Within r2SCAN with a full core hole, an O atom (neighbours Ga at 1.85 Å (which has 5 O), Ga at 1.87 Å (4 O), In at 2.19 Å (5 O)) in low-density a-InGaZnO4 (ρ = 5.53 g/cm³) (defect-free quenched configuration #5, spectral broadening 1 eV, measured ZnO peak used as the energy calibration standard) (remark: such values missed their lab check; a learned potential made the glass) is found to have an onset of the O K-edge absorption (where the cross-section reaches 0.25 Mb) of 531.97 eV, a centroid of the O K-edge absorption (over 528 to 548 eV) of 538.93 eV, a peak energy of the O K-edge absorption (1st of 4 peaks) of 534.1 eV, a peak energy of the O K-edge absorption (2nd of 4 peaks) of 537.3 eV, a peak energy of the O K-edge absorption (3rd of 4 peaks) of 541.7 eV and a peak energy of the O K-edge absorption (4th of 4 peaks) of 544.8 eV.

An O atom (neighbours Ga at 1.86 Å (which has 4 O), Zn at 1.99 Å (4 O), In at 2.12 Å (6 O), Zn at 2.13 Å (4 O)) in a-In–Ga–Zn–O with cation ratio In:Ga:Zn = 4:2:3 (defect-free quenched configuration #6, spectral broadening 1 eV, measured ZnO peak used as the energy calibration standard) was studied in r2SCAN with half a core hole (remark: such values missed their lab check; a learned potential made the glass), where its onset of the O K-edge absorption (where the cross-section reaches 0.25 Mb) equals 532.62 eV, its centroid of the O K-edge absorption (over 528 to 548 eV) equals 538.76 eV, its peak energy of the O K-edge absorption (1st of 2 peaks) equals 538.0 eV and its peak energy of the O K-edge absorption (2nd of 2 peaks) equals 542.8 eV.

An O atom (of a hydroxyl; neighbours Ga at 2.04 Å (which has 5 O), Zn at 2.19 Å (5 O), In at 2.21 Å (7 O); H at 0.974 Å; 0.97 Å from the defect) at interstitial H (charge +1; as a hydroxyl; nearest metals Zn at 2.3 Å, Ga at 2.4 Å, In at 2.6 Å, Ga at 3.0 Å and In at 3.0 Å) in a-In–Ga–Zn–O with cation ratio In:Ga:Zn = 3:2:1 (1 eV smearing, energy calibration from the experimental ZnO peak position) was studied in r2SCAN with a full core hole (remark: such values missed their lab check; a learned potential made the glass), where its onset of the O K-edge absorption (where the cross-section reaches 0.25 Mb) equals 533.68 eV, its centroid of the O K-edge absorption (over 528 to 548 eV) equals 539.59 eV, its peak energy of the O K-edge absorption (1st of 3 peaks) equals 536.2 eV, its peak energy of the O K-edge absorption (2nd of 3 peaks) equals 542.0 eV and its peak energy of the O K-edge absorption (3rd of 3 peaks) equals 545.9 eV.

Within r2SCAN with a full core hole, an O atom (neighbours Zn at 1.96 Å (which has 4 O), Zn at 2.04 Å (4 O), In at 2.15 Å (6 O), In at 2.15 Å (5 O)) in amorphous In-Ga-Zn oxide (In:Ga:Zn = 1:1:2) (defect-free, quenched sample 6, 1 eV broadening, energy scale calibrated to ZnO's measured peak) (remark: such values missed their lab check; a learned potential made the glass) is found to have an onset of the O K-edge absorption (where the cross-section reaches 0.25 Mb) of 531.61 eV, a centroid of the O K-edge absorption (over 528 to 548 eV) of 538.67 eV, a peak energy of the O K-edge absorption (1st of 4 peaks) of 532.8 eV, a peak energy of the O K-edge absorption (2nd of 4 peaks) of 538.1 eV, a peak energy of the O K-edge absorption (3rd of 4 peaks) of 543.9 eV and a peak energy of the O K-edge absorption (4th of 4 peaks) of 545.6 eV.

Within r2SCAN with half a core hole, an O atom (neighbours Ga at 1.81 Å (which has 4 O), Ga at 1.95 Å (5 O), In at 2.22 Å (6 O); 2.66 Å from the defect) at an O vacancy (charge 0; the missing O was bonded to 1 In and 3 Ga; nearest metals Ga at 1.6 Å, Ga at 1.7 Å, Ga at 2.3 Å, In at 2.7 Å and Ga at 3.2 Å) in indium gallium oxide (amorphous, 1 In per 2 Ga) (1 eV smearing, energy calibration from the experimental ZnO peak position) (remark: such values missed their lab check; a learned potential made the glass) is found to have an onset of the O K-edge absorption (where the cross-section reaches 0.25 Mb) of 531.87 eV, a centroid of the O K-edge absorption (over 528 to 548 eV) of 538.85 eV, a peak energy of the O K-edge absorption (1st of 4 peaks) of 533.2 eV, a peak energy of the O K-edge absorption (2nd of 4 peaks) of 536.6 eV, a peak energy of the O K-edge absorption (3rd of 4 peaks) of 538.8 eV and a peak energy of the O K-edge absorption (4th of 4 peaks) of 543.1 eV.

An O atom (neighbours Ga at 1.78 Å (which has 4 O), Ga at 1.78 Å (4 O)) in gallium zinc oxide (amorphous, 1 Ga per 1 Zn) (defect-free quenched configuration #1, spectral broadening 1 eV, measured ZnO peak used as the energy calibration standard) was studied in r2SCAN with half a core hole (remark: such values missed their lab check; a learned potential made the glass), where its onset of the O K-edge absorption (where the cross-section reaches 0.25 Mb) equals 531.89 eV, its centroid of the O K-edge absorption (over 528 to 548 eV) equals 538.69 eV, its peak energy of the O K-edge absorption (1st of 2 peaks) equals 534.6 eV and its peak energy of the O K-edge absorption (2nd of 2 peaks) equals 536.5 eV.

An O atom (neighbours Zn at 1.93 Å (which has 4 O), In at 2.12 Å (6 O), In at 2.15 Å (6 O), Zn at 2.16 Å (5 O)) in indium zinc oxide (amorphous, 5 In per 1 Zn) (defect-free quenched configuration #7, spectral broadening 1 eV, measured ZnO peak used as the energy calibration standard) was studied in LAK with a full core hole on r2SCAN geometries (remark: such values missed their lab check; a learned potential made the glass), where its onset of the O K-edge absorption (where the cross-section reaches 0.25 Mb) equals 531.76 eV, its centroid of the O K-edge absorption (over 528 to 548 eV) equals 538.46 eV, its peak energy of the O K-edge absorption (1st of 3 peaks) equals 533.5 eV, its peak energy of the O K-edge absorption (2nd of 3 peaks) equals 536.7 eV and its peak energy of the O K-edge absorption (3rd of 3 peaks) equals 539.5 eV.

An O atom (neighbours Ga at 1.98 Å (which has 5 O), Zn at 2.04 Å (4 O), In at 2.11 Å (5 O), Ga at 2.21 Å (5 O)) in a-In–Ga–Zn–O with cation ratio In:Ga:Zn = 2:3:1 (quenched structure 7 without defects, reorganized into a lower-energy form, spectrum broadened by 1 eV, energy scale aligned using the measured ZnO peak) was studied in LAK with a full core hole on r2SCAN geometries (remark: such values missed their lab check; a learned potential made the glass), where its onset of the O K-edge absorption (where the cross-section reaches 0.25 Mb) equals 531.73 eV, its centroid of the O K-edge absorption (over 528 to 548 eV) equals 538.65 eV, its peak energy of the O K-edge absorption (1st of 3 peaks) equals 534.0 eV, its peak energy of the O K-edge absorption (2nd of 3 peaks) equals 537.8 eV and its peak energy of the O K-edge absorption (3rd of 3 peaks) equals 539.5 eV.

A random O atom in gallium zinc oxide (amorphous, 2 Ga per 1 Zn) (pristine) was studied in r2SCAN with a full core hole (remark: such values missed their lab check; a learned potential made the glass), where its onset of the O K-edge absorption (where the cross-section reaches 0.25 Mb, with 1 eV broadening, calibrated to ZnO's measured peak, mean over the 18 sites where it's bonded to 3 Ga) equals 533.03 eV, its onset of the O K-edge absorption (where the cross-section reaches 0.25 Mb, with 1 eV broadening, calibrated to ZnO's measured peak, mean over the 7 sites where it's bonded to 1 Ga and 2 Zn) equals 532.05 eV, its onset of the O K-edge absorption (where the cross-section reaches 0.25 Mb, with 1 eV broadening, calibrated to ZnO's measured peak, mean over the 4 sites where it's bonded to 1 Ga and 3 Zn) equals 532.65 eV, its centroid of the O K-edge absorption (over 528 to 548 eV, with 1 eV broadening, calibrated to ZnO's measured peak, mean over 64 sites) equals 538.77 eV, its centroid of the O K-edge absorption (over 528 to 548 eV, with 1 eV broadening, calibrated to ZnO's measured peak, lowest of 64 sites) equals 538.37 eV and its centroid of the O K-edge absorption (over 528 to 548 eV, with 1 eV broadening, calibrated to ZnO's measured peak, highest of 64 sites) equals 539.25 eV.

Within LAK with a full core hole on r2SCAN geometries, an O atom (of a hydroxyl; neighbours Zn at 2.03 Å (which has 4 O), In at 2.22 Å (6 O), In at 2.41 Å (5 O); H at 0.980 Å; 0.98 Å from the defect) at interstitial H (charge +1; as a hydroxyl; nearest metals In at 2.4 Å, Zn at 2.4 Å, In at 2.7 Å, Zn at 2.7 Å and In at 2.7 Å) in indium zinc oxide (amorphous, 1 In per 1 Zn) (1 eV smearing, energy calibration from the experimental ZnO peak position) (remark: such values missed their lab check; a learned potential made the glass) is found to have an onset of the O K-edge absorption (where the cross-section reaches 0.25 Mb) of 533.33 eV, a centroid of the O K-edge absorption (over 528 to 548 eV) of 539.26 eV, a peak energy of the O K-edge absorption (1st of 2 peaks) of 535.6 eV and a peak energy of the O K-edge absorption (2nd of 2 peaks) of 539.8 eV.

Within r2SCAN with a full core hole, an O atom (neighbours Ga at 1.84 Å (which has 4 O), In at 2.08 Å (5 O), In at 2.14 Å (5 O); 3.66 Å from the defect) at an O vacancy (charge +2; the missing O was bonded to 1 In and 2 Ga; nearest metals Ga at 1.7 Å, Ga at 1.8 Å, In at 2.1 Å, Ga at 2.9 Å and Ga at 3.2 Å) in indium gallium oxide (amorphous, 1 In per 1 Ga) (1 eV smearing, energy calibration from the experimental ZnO peak position) (remark: such values missed their lab check; a learned potential made the glass; includes a lasting rearrangement of the glass) is found to have an onset of the O K-edge absorption (where the cross-section reaches 0.25 Mb) of 532.02 eV, a centroid of the O K-edge absorption (over 528 to 548 eV) of 538.45 eV, a peak energy of the O K-edge absorption (1st of 3 peaks) of 533.5 eV, a peak energy of the O K-edge absorption (2nd of 3 peaks) of 536.1 eV and a peak energy of the O K-edge absorption (3rd of 3 peaks) of 539.9 eV.

An O atom (neighbours Ga at 1.77 Å (which has 3 O), Zn at 1.98 Å (4 O), In at 2.10 Å (5 O); 3.03 Å from the defect) at an O vacancy (charge 0; the missing O was bonded to 1 In and 2 Ga; nearest metals Ga at 1.6 Å, In at 1.9 Å, Ga at 2.4 Å, Zn at 2.8 Å and In at 3.6 Å) in a-In–Ga–Zn–O with cation ratio In:Ga:Zn = 1:2:1 (1 eV smearing, energy calibration from the experimental ZnO peak position) was studied in r2SCAN with half a core hole (remark: such values missed their lab check; a learned potential made the glass), where its onset of the O K-edge absorption (where the cross-section reaches 0.25 Mb) equals 531.56 eV, its centroid of the O K-edge absorption (over 528 to 548 eV) equals 539.04 eV, its peak energy of the O K-edge absorption (1st of 3 peaks) equals 533.0 eV, its peak energy of the O K-edge absorption (2nd of 3 peaks) equals 537.8 eV and its peak energy of the O K-edge absorption (3rd of 3 peaks) equals 546.3 eV.

Within LAK with a full core hole on r2SCAN geometries, an O atom (neighbours Ga at 1.91 Å (which has 4 O), In at 2.16 Å (6 O), In at 2.19 Å (6 O), In at 2.30 Å (6 O)) in a-In–Ga–Zn–O with cation ratio In:Ga:Zn = 2:1:3 (defect-free quenched configuration #6, spectral broadening 1 eV, measured ZnO peak used as the energy calibration standard) (remark: such values missed their lab check; a learned potential made the glass) is found to have an onset of the O K-edge absorption (where the cross-section reaches 0.25 Mb) of 531.91 eV, a centroid of the O K-edge absorption (over 528 to 548 eV) of 538.58 eV, a peak energy of the O K-edge absorption (1st of 2 peaks) of 533.6 eV and a peak energy of the O K-edge absorption (2nd of 2 peaks) of 538.1 eV.

An O atom (neighbours Zn at 1.94 Å (which has 4 O), In at 2.15 Å (6 O), In at 2.19 Å (6 O), In at 2.42 Å (6 O)) in indium zinc oxide (amorphous, 2 In per 1 Zn) (defect-free quenched configuration #1, spectral broadening 1 eV, measured ZnO peak used as the energy calibration standard) was studied in r2SCAN with a full core hole (remark: such values missed their lab check; a learned potential made the glass), where its onset of the O K-edge absorption (where the cross-section reaches 0.25 Mb) equals 531.71 eV, its centroid of the O K-edge absorption (over 528 to 548 eV) equals 538.00 eV, its peak energy of the O K-edge absorption (1st of 3 peaks) equals 533.5 eV, its peak energy of the O K-edge absorption (2nd of 3 peaks) equals 537.2 eV and its peak energy of the O K-edge absorption (3rd of 3 peaks) equals 546.4 eV.

Within r2SCAN with a full core hole, an O atom (neighbours Zn at 1.95 Å (which has 4 O), Zn at 1.96 Å (4 O), Zn at 2.06 Å (4 O), Zn at 2.10 Å (4 O)) in amorphous In-Zn oxide (In:Zn = 1:5) (defect-free, quenched sample 2, 1 eV broadening, energy scale calibrated to ZnO's measured peak) (remark: such values missed their lab check; a learned potential made the glass) is found to have an onset of the O K-edge absorption (where the cross-section reaches 0.25 Mb) of 532.10 eV, a centroid of the O K-edge absorption (over 528 to 548 eV) of 538.37 eV, a peak energy of the O K-edge absorption (1st of 4 peaks) of 534.6 eV, a peak energy of the O K-edge absorption (2nd of 4 peaks) of 536.9 eV, a peak energy of the O K-edge absorption (3rd of 4 peaks) of 543.8 eV and a peak energy of the O K-edge absorption (4th of 4 peaks) of 546.7 eV.

Within LAK with a full core hole on r2SCAN geometries, an O atom (neighbours Ga at 1.80 Å (which has 4 O), Ga at 1.89 Å (4 O), Zn at 1.98 Å (4 O)) in gallium zinc oxide (amorphous, 1 Ga per 2 Zn) (defect-free quenched configuration #3, spectral broadening 1 eV, measured ZnO peak used as the energy calibration standard) (remark: such values missed their lab check; a learned potential made the glass) is found to have an onset of the O K-edge absorption (where the cross-section reaches 0.25 Mb) of 532.37 eV, a centroid of the O K-edge absorption (over 528 to 548 eV) of 538.86 eV, a peak energy of the O K-edge absorption (1st of 2 peaks) of 537.2 eV and a peak energy of the O K-edge absorption (2nd of 2 peaks) of 546.2 eV.